- hydroxylated α-cristobalite SiO2(101) (single silanols, 4.9 OH/nm²), Mo atom (in Cl3HMoS; bonded to 3 Cl and S, and to O of the surface) of the adsorbed product of the step O-MoCl4* + H2S → O-MoCl3(SH)* + HCl (earlier: MoCl5 binds at O-H and loses Cl as HCl), coverage 0.61 × 10¹⁴ cm⁻²: PBEsol ΔSCF on r2SCAN+rVV10 geometries (remark: not checked against measurements; the product may have lower forms; less sure, as electrons probably drifted into a level that the hole pulls down; about the mean of a spin-split line; functionals disagree widely; less sure for a transition metal in a compound) core-level Mo 3d5/2 binding-energy shift (relative to Mo bonded to 6 C in gaseous hexacarbonylmolybdenum) 2.81 eV
- a-Al2O3 slab with 7.2 surface OH per nm², reaction O-H* + MoO2Cl2 → O-MoO2Cl* + HCl at a full inhibitor layer of pyrrole (bound by pyrrole + OH* → C4H4N* + H2O; 2.7 per nm²), supercell area 1.11 nm², p_gas = 10 Pa: transition-state theory on HSE06-D3(BJ)//r2SCAN+rVV10 (remark: not checked against measurements; one patch of a glass that a learned potential made; the slab has a lower form; with estimated vibrations) Arrhenius activation energy referenced to the adsorbed state at 400 °C 1.15 eV, log10 of the first-order rate constant for reaction of the adsorbed species, in s⁻¹, at 400 °C 4.6, log10 of the reverse rate constant in s⁻¹ at 400 °C 9.5, decadic logarithm of the reaction probability per incident molecule at 400 °C -5.3
- 4H-SiC, point defect Au_C, polytype 4H, site C_h, q = +3, carrier scattering excluded, direction-averaged: PBEsol (partly with r2SCAN force constants) + T-matrix and Boltzmann transport (remark: the same calculation in r2SCAN missed its lab check on dopants that give free carriers; the defect's scattering is probably a little low; from a small supercell, whose images affect the defect strongly) lattice contribution to the thermal conductivity at 300 K with 1 × 10¹⁷ defects per cm³ 418 W/mK, lattice thermal conductivity (LTC) with 1 × 10^18 defects/cm^3 at T = 300 K 392 W/mK, κ_L at 300 K with 1 × 10¹⁹ defects/cm³ 306 W/mK, lattice thermal conductivity at 300 K for a defect concentration of 1 × 10²⁰ cm⁻³ 123 W/mK
- gaseous TaF4(NHtBu)⁺, doublet, cation of: (tert-butylamido)tetrafluorotantalum: ωB97X-D3(BJ) (remark: the ion is at best metastable) energy of zero-point vibrations 3.998 eV
- monoclinic HfO2 [P21/c], C on O's site next to interstitial Cu, charge -1, at a 4-fold site of O, C1 symmetry, local vibrational mode: the only one: r2SCAN (remark: its lab check passed, but had no case like this; may lie within the host's longitudinal optical band) change in harmonic wavenumber when the defect's carbon-12 atom is replaced by carbon-13 -28.4 1/cm
- CH3CH2CH3 adsorbed on Si-terminated MnP-type RhSi(011) (axes b < a < c): r2SCAN+rVV10//rev-vdW-DF2 (remark: the same calculation in rev-vdW-DF2 missed its lab check) adsorption energy ΔE_ads (exothermic negative) -0.41 eV, energy of formation from CH4(g) and H2(g) 1.10 eV
- monoclinic ZrO2 [P21/c, monoclinic], point defect Pb_Zr: DD-RSH-CAM (remark: spin-orbit coupling matters here, and is left out) ε(2-/0) − E_v 3.73 eV, E_c − ε(2-/0) 2.56 eV
- gas-phase reaction Sc(OMe)3 → Sc(OMe)2 + OMe: a collision-limit estimate on ωB97M-V//PBE0-D3(BJ) (remark: not checked against measurements) log10 of the upper-bound first-order rate constant (s⁻¹) in the high-pressure limit at 200 °C -33.9, log10 of the upper-bound first-order rate constant (s⁻¹) in the high-pressure limit at 300 °C -24.8, log10 of the upper-bound first-order rate constant (s⁻¹) in the high-pressure limit at 400 °C -18.4
- monoclinic InGaZnO4 [P2/m, monoclinic], point defect Co_Ga, Ga and Zn ordered in rows, charge 0, spin 2, about Cs symmetry, nucleus: Zn with 4 O at 1.98 to 2.01 Å, 3.34 Å from the atom with the most spin, mean of 2 alike: HSE06 (remark: the isotropic part lacks core polarization) isotropic hyperfine coupling constant of ⁶⁷Zn 0.80 MHz, ⁶⁷Zn dipolar hyperfine coupling T (A∥ = a_iso + 2T) 0.28 MHz
- interstitial K solute atom in hydrogenated amorphous silicon carbonitride SiCN:H (21% H), +1 charge state, average over supercells: HSE06 on r2SCAN geometries (remark: not checked against measurements; the glass is a bond-switching model; the guest binds to a flaw of the glass in some cells; a lower path may be missing) migration barrier over 10 Å from the lowest-energy site 2.67 eV
- F-43m SiGe host with phosphorus incorporated at 1.56% of the silicon lattice positions (3.7×10²⁰ cm⁻³), non-SOC calculation, ordered alloy host at its undoped r2SCAN lattice constants, periodic neutral impurity array: TASK on r2SCAN geometries (remark: not checked against measurements) carrier group velocity at the Fermi surface divided by that of the pristine host band, corrected for the array's zone folding 0.96, Bloch spectral weight of the unfolded band at the Fermi level E_F 82 %, P band character at E_F 6.3 %, host band weight on the substitution site before doping (at the Fermi surface) 0.7 %
- (2×1)-reconstructed Si(100) surface with each dimer atom capped by a single H, band of the twist of CH2 bonded to C and Si (mixed with the rock of CH3 bonded to C; the lower in wavenumber of 2 such; one mode per cell) at the reacting site after the step Si-H* + Si(nPr)(OMe)3 → Si-Si(nPr)(OMe)2* + MeOH, 1.2 nm² per periodic cell: rev-vdW-DF2 (remark: not checked against measurements; the product may have lower forms) integrated IR absorption intensity per cell, polarised along the surface normal 4.7 km/mol
- the reaction CH2CCHCH* → CHCHCCH* + H* on Ru(10-15): optB88-vdW//rev-vdW-DF2 (remark: the same calculation in rev-vdW-DF2 missed its lab check) activation energy (E_a) relative to the adsorbed reactant state 0.59 eV
- attack of aqueous HF2⁻ on SiGe beneath its native oxide (modeled by the Ge(OSiH3)3-SiH3 cluster) with rupture of the Ge–Si bond, 3 extra explicit H2O, [etchant] = 1 M, associative pathway: PBE0-D3(BJ)/SMD//B3LYP-D4 (remark: this method missed its lab check) ΔG of the reactant complex vs. separated reactants (25 °C) 27.9 kJ mol⁻¹, free energy of activation from the separated reactants to the first transition state at 25 °C (Ge–F bond formation with 2 hydrogen transfers) 42.2 kJ mol⁻¹, Gibbs free energy at 25 °C of adduct intermediate Int1 referenced to the infinitely separated reactants 27.6 kJ mol⁻¹, free energy of the second transition state (Ge–F bond formation and hydrogen transfer) with respect to the isolated reactants at 25 °C 78.9 kJ mol⁻¹, Gibbs energy ΔG of the 2nd intermediate (addition complex) relative to the infinitely separated reactants at 25 °C 72.2 kJ mol⁻¹, G(TS3, Ge-Si breaking + H transfer) − G(separated reactants) at 25 °C 171.2 kJ mol⁻¹
- CaF2 [Fm-3m], O on F's site next to interstitial H, in its lowest form at each charge: r2SCAN (remark: not checked against measurements) relaxation volume in charge state 0 4.2 Å³, rate of change of formation energy with (001) in-plane biaxial tensile strain at charge 0 -34 meV/%, rate of change of the formation energy with uniaxial-stress tensile strain along [110], q = 0, lowest value over orientations -21 meV/%, strain derivative of the defect formation energy for uniaxial stress along [110] (tensile strain positive), charge state 0, maximum over defect orientations 3 meV/%
- interstitial hydrogen in a monoclinic HfO2(001) stack between TiN(111) electrodes, 0.9 Å from the outermost electrode layer at interface 1, areal density 6.3×10¹³ cm⁻²: PBEsol (remark: one site in one model; not checked against measurements) formation energy with E_F at the electrode Fermi level, relative to H2 molecules -0.74 eV
- post-reactive complex for TaF5 + AlH3 → TaHF4 + AlH2F (ligand exchange, gas phase), spin multiplicity 1: ωB97M-V//ωB97X-D3(BJ) (remark: not checked against measurements) relative enthalpy ΔH at 298 K (isolated reactants taken as zero) -144.9 kJ mol⁻¹
- wurtzite-structure Al0.67Sc0.33N with 6.25% cation-site occupancy by silicon and 2.08% charge-compensating metal-site vacancies, cell and ions relaxed to zero stress, single Al28Sc16Si3N48 SQS cell: r2SCAN+rVV10 (remark: not checked against measurements) unit-cell parameter a 3.247 Å, unit-cell edge c 5.016 Å
- RhCl(CO)2 adsorbed on the Rh(111) surface precovered with 23.8 × 10^14 B atoms/cm², slab cell with a surface area of 1.01 nm²: rev-vdW-DF2 (remark: this method missed its lab check on clean surfaces; the surface itself rearranges; an adsorbed state may be short-lived; it may split as it lands; the layer has a lower arrangement that the search missed) adsorption energy ΔE_ads (exothermic negative) -4.09 eV, adsorption energy relative to that on the clean surface (positive = destabilized) -0.51 eV
- superlattice intrinsic stacking fault on (1 1 1) with displacement vector 1/3[-1 -1 2] in L12 Al3Li: r2SCAN + Landauer transport (remark: this method missed its lab check on pure metals' clean boundaries) RA 0.349 fΩ m², mean electron reflectivity 23.9 %, area-normalised Landauer conductance, G/A 0.6848 ×10¹⁵ S/m²
- ligand redistribution Al(CH3)2Cl(g) + AlH(CH3)2(g) → AlH(CH3)Cl(g) + Al(CH3)3(g): collision-limit rate theory on ωB97M-V//ωB97X-D3(BJ) (remark: not checked against measurements; no saddle was found, and the real rate may be far lower; the pair may be trapped as a complex) log10 P_rxn per collision (upper limit, 100 °C, high-P limit) -1.0, log10 P_rxn per collision (upper limit, 200 °C, high-P limit) -0.9, log10 P_rxn per collision (upper limit, 300 °C, high-P limit) -0.8, log10 P_rxn per collision (upper limit, 400 °C, high-P limit) -0.7
- amorphous Si3N4 film surface with NH2 and NH site densities of 4.3 and 4.3 nm⁻², respectively, pivalic acid adsorbed, in-plane cell area 1.16 nm²: transition-state theory on ωB97M-V//r2SCAN+rVV10 (remark: not checked against measurements; one patch of a glass that a learned potential made; the slab has a lower form) Arrhenius E_des for intact molecular desorption at 250 °C 0.95 eV, log10 k_des (k_des in s⁻¹) for desorption of the intact molecule at 150 °C 6.5, log10 k_des (k_des in s⁻¹) for desorption of the intact molecule at 250 °C 8.7, log10 k_des (k_des in s⁻¹) for desorption of the intact molecule at 350 °C 10.1, log10 k_des (k_des in s⁻¹) for desorption of the intact molecule at 450 °C 11.2
- the reaction CH2CCCH2CHC* + O* → CH2CCCHCHC* + OH* on Ir(211): rev-vdW-DF2 (remark: this method missed its lab check) transition-state energy relative to the separately adsorbed reactants 1.19 eV
- gaseous FeCl(CO)4, name: tetracarbonylchloroiron: ωB97X-D3(BJ) net atomic charge of iron in the Hirshfeld scheme 0.01 e, net atomic charge of chlorine in the Hirshfeld scheme -0.26 e, Hirshfeld q_min(CO ligand) 0.03 e, maximum Hirshfeld partial charge among the CO ligands 0.09 e, spin population (Hirshfeld) of the iron atom 0.90, spin population (Hirshfeld) of the chlorine atom 0.06